With r2SCAN meta-GGA, we obtain for intermetallic Ba2Ag3Zn4In [P-4m2] a Drude plasma frequency of 3.94 eV, a root mean square (RMS) electron velocity on the Fermi surface of 4.93 ×10⁵ m/s, an interconnect figure of merit ρλ of 18.0 ×10⁻¹⁶ Ω m², a ħω_p,min of 3.09 eV, a maximum Drude plasma frequency of 4.30 eV and an electrical resistivity times electron mean free path (ρ·λ) for transport along the best axis of 14.9 ×10⁻¹⁶ Ω m².
Calculations on intermetallic Mg6Ag2Al [Immm] with r2SCAN meta-GGA yield a Drude plasma frequency of 4.85 eV, a root mean square (RMS) electron velocity on the Fermi surface of 7.66 ×10⁵ m/s, an interconnect figure of merit ρλ of 17.1 ×10⁻¹⁶ Ω m², a ħω_p,min of 4.61 eV, a maximum Drude plasma frequency of 4.99 eV and an electrical resistivity times electron mean free path (ρ·λ) for transport along the best axis of 15.9 ×10⁻¹⁶ Ω m².
With r2SCAN+rVV10, we obtain for yttrium iridium telluride (Y2IrTe) [R3m] a Drude plasma frequency of 3.27 eV, a root mean square (RMS) electron velocity on the Fermi surface of 4.00 ×10⁵ m/s, an interconnect figure of merit ρλ of 20.4 ×10⁻¹⁶ Ω m², a ħω_p,min of 3.09 eV, a maximum Drude plasma frequency of 3.35 eV and an electrical resistivity times electron mean free path (ρ·λ) for transport along the best axis of 17.2 ×10⁻¹⁶ Ω m².
With r2SCAN meta-GGA, we obtain for intermetallic DyMnGa [P-62m] a Drude plasma frequency of 1.59 eV, a root mean square (RMS) electron velocity on the Fermi surface of 2.22 ×10⁵ m/s, an interconnect figure of merit ρλ of 47.5 ×10⁻¹⁶ Ω m², a ħω_p,min of 0.77 eV, a maximum Drude plasma frequency of 2.52 eV and an electrical resistivity times electron mean free path (ρ·λ) for transport along the best axis of 19.4 ×10⁻¹⁶ Ω m².
Calculations on intermetallic VPd8Al2 [C2/m] with r2SCAN meta-GGA yield a Drude plasma frequency of 2.95 eV, a root mean square (RMS) electron velocity on the Fermi surface of 3.38 ×10⁵ m/s, an interconnect figure of merit ρλ of 21.4 ×10⁻¹⁶ Ω m², a ħω_p,min of 2.64 eV, a maximum Drude plasma frequency of 3.12 eV and an electrical resistivity times electron mean free path (ρ·λ) for transport along the best axis of 18.6 ×10⁻¹⁶ Ω m².
With r2SCAN meta-GGA, we obtain for Cu3Si (tricopper silicide) [C2/m] a Drude plasma frequency of 7.36 eV, a root mean square (RMS) electron velocity on the Fermi surface of 10.1 ×10⁵ m/s, an interconnect figure of merit ρλ of 9.52 ×10⁻¹⁶ Ω m², a ħω_p,min of 6.71 eV, a maximum Drude plasma frequency of 7.66 eV and an electrical resistivity times electron mean free path (ρ·λ) for transport along the best axis of 8.67 ×10⁻¹⁶ Ω m².
Calculations on Mo5B2P [I4/mcm] with r2SCAN meta-GGA yield a Drude plasma frequency of 4.90 eV, a root mean square (RMS) electron velocity on the Fermi surface of 4.30 ×10⁵ m/s, an interconnect figure of merit ρλ of 9.43 ×10⁻¹⁶ Ω m², a ħω_p,min of 4.85 eV, a maximum Drude plasma frequency of 5.01 eV and an electrical resistivity times electron mean free path (ρ·λ) for transport along the best axis of 8.72 ×10⁻¹⁶ Ω m².
Calculations on Nb4SnB2P [P-6m2] with r2SCAN meta-GGA yield a Drude plasma frequency of 3.53 eV, a root mean square (RMS) electron velocity on the Fermi surface of 4.48 ×10⁵ m/s, an interconnect figure of merit ρλ of 18.9 ×10⁻¹⁶ Ω m², a ħω_p,min of 3.46 eV, a maximum Drude plasma frequency of 3.56 eV and an electrical resistivity times electron mean free path (ρ·λ) for transport along the best axis of 17.7 ×10⁻¹⁶ Ω m².